First-principles data

Tl2PdClBr3 in Amm2, (0 1 0)-oriented surface, thickness t = 10.1 Å by optB88-vdW -> electron affinity (EA) 4.21 eV
FrNaH2 in P4/nmm by PET-MAD-S 1.6 (machine-learned potential) (remark: without LO-TO splitting) -> highest optical phonon frequency at Γ 730 cm-1
In2Ga6As2Bi5Sb in Fmm2 by PBEsol -> density of states within about 0.4 eV of the Fermi energy 0.125 states/eV per atom, ΔH_mix relative to InGa3AsSb3 (Pmm2) and InGa3AsBi3 (Pmm2) 2.373 meV atom⁻¹
Ni5Si in Cmmm, (010) surface, 10.2 Å film by PBEsol (remark: doubtful) -> spin polarisation near the Fermi level -28.15 %